At the PBEsol ΔSCF on r2SCAN+rVV10 geometries level, a surface Ru atom (bonded to H and 9 Ru, and to N of the adsorbate; level with the adsorbate-free surface's top heavy atom) beside reacted Co(CO)3(NO) (turned into C3HCoNO4 (with H from the slab, on H and Ru)) on ruthenium (0001) bearing a complete H adlayer in the fcc positions (coverage 0.99 per nm²) (remark: its lab check passed, but had no case like this; other products may be lower) shows a core-level Ru 3d5/2 binding energy (from the Fermi level, calibrated to one measured line) of 280.00 eV and a core-level Ru 3d5/2 binding-energy shift (relative to the substrate's own line) of 0.00 eV.
At the RPBE ΔSCF on r2SCAN+rVV10 geometries level, a surface Ru atom (bonded to H, 6 Al and 4 Ru; level with the adsorbate-free surface's top heavy atom; one of 2 alike) beside intact adsorbed Ti(NMe2)4 on bare RuAl(110) (coverage 1.00 per nm²) (remark: its lab check passed, but had no case like this; its calibration, in a metal, may not carry over) shows a core-level Ru 3d5/2 binding energy (from the Fermi level, calibrated to one measured line) of 278.56 eV.